PBEsol on r²SCAN+rVV10 geometries gives a free-standing (111) slab of polar orthorhombic (Pca21) Hf0.5Zr0.5O2 with 5 cation layers (polarization along c, alternating Hf/Zr cation planes, 45 Å² surface cell with 4 O added per face in a peroxo configuration) (remark: not checked against measurements; includes the effect of the field from its faces' net charge) a surface excess energy per unit area relative to the parent crystal and gaseous O2 at 0 K, averaged over both sides of 1.904 J/m^2, an energy with respect to the bulk monoclinic (P21/c) phase and isolated O2 at 0 K of 594.7 meV per cation and a ΔE_rxn for bare film + O2 → surface peroxide, per O added (negative if exothermic) of 0.392 eV.
HSE06 on r²SCAN+rVV10 geometries predicts that a free-standing (011) slab of polar orthorhombic (Pca21) ZrO2 with 3 cation layers (bulk P ∥ c, clean slab, +/− faces set by P as cut) (remark: not checked against measurements; the film left that phase as it relaxed, and what it became depends on the search) has a surface excess energy per unit area relative to the parent crystal, averaged over both sides of 1.299 J/m^2, an energy above the bulk monoclinic (P21/c) polymorph of 1084.9 meV per cation and an E_vac at the face with positive polarisation charge referenced to E_vac at the face with negative polarisation charge of -1.44 eV.